| formula | symmetry | method | remark | ΔH_mix relative to K₂HSI (P21/m) and K₂HSeI (P21/m) [meV/atom] |
|---|---|---|---|---|
| K₄H₂SeSI₂ | Pm | hybrid DFT (HSE06) | doubtful: it includes the strain energy of another functional's geometry | 1.323 |